First-principles data

Compound  Space group  Theory  Calculated energy gap [eV]
Mg2Cd3HgSe6  P3m1  HSE06 hybrid DFT  1.33